First-principles data

Within optB88-vdW//r²SCAN+rVV10, the reaction N-H* + MoCp2H2 → N-MoH2(C5H5)* + CpH (MoCp2H2 = bis(cyclopentadienyl)dihydridomolybdenum) at a full inhibitor layer of acetylacetone (enol) (bound by Hacac + NH2* → C5H7O2* + NH3; 3.4 per nm²) on amorphous Si3N4 with 4.3 NH2 and 4.3 NH per nm² (1.16 nm² cell) (remark: not checked against measurements; a structure isn't fully relaxed; from a constrained structure, not a true saddle; its edge-sharing tetrahedra may be unusually reactive; one patch of a glass that a learned potential made; the slab has a lower form) is found to have a ΔE_TS (vs. separated reactants) of 7.01 eV, an activation barrier from the adsorbed state of 7.83 eV and an E_TS(inhibited) − E_TS(uninhibited), each at its best site of 5.89 eV.
Within optB88-vdW//r²SCAN+rVV10, the reaction O-H* + HfCp(NMe2)3 → O-Hf(C5H5)(NMe2)2* + HNMe2 (HfCp(NMe2)3 = (cyclopentadienyl)tris(dimethylamido)hafnium) at a full inhibitor layer of methanesulfonic acid (bound by MeSO3H + OH* → CH3SO3* + H2O; 3.4 per nm²), less one molecule per cell, on amorphous SiO2 with 4.1 OH per nm² (1.45 nm² cell) (remark: not checked against measurements; an unconfirmed saddle; one patch of a glass that a learned potential made; the slab has a lower form) is found to have a ΔE_TS (vs. separated reactants) of -0.66 eV, an activation barrier from the adsorbed state of 0.38 eV and an E_TS(inhibited) − E_TS(uninhibited), each at its best site of 1.24 eV.
The reaction [C2H3O2]* + Mo(PhEt)2 → [C2H3O2]Mo(PhEt)* + PhEt (Mo(PhEt)2 = bis(ethylbenzene)molybdenum) at a full inhibitor layer of acetic acid (bound by AcOH → C2H3O2* + ½ H2; 7.4 per nm²) on bare (110) face of tungsten (slab cell with a surface area of 1.48 nm²) was studied in r²SCAN+rVV10 (remark: not checked against measurements; from a constrained structure, not a true saddle), where its ΔE_TS (vs. separated reactants) equals 1.33 eV and its activation barrier from the adsorbed state equals 2.09 eV.
The reaction Ru(PhEt)(Et-chd) → Ru(PhEt)* + Et-chd* (Ru(PhEt)(Et-chd) = (1-ethyl-1,4-cyclohexadiene)(ethylbenzene)ruthenium) at a full inhibitor layer of aniline (bound by aniline → C6H6N* + ½ H2; 1.9 per nm²), less one molecule per cell, on bare Ru(0001) (1.57 nm² cell) was studied in rev-vdW-DF2//r²SCAN+rVV10 (remark: not checked against measurements; from a constrained structure, not a true saddle), where its ΔE_TS (vs. separated reactants) equals -0.67 eV, its activation barrier from the adsorbed state equals 1.83 eV and its E_TS(inhibited) − E_TS(uninhibited), each at its best site equals 0.99 eV.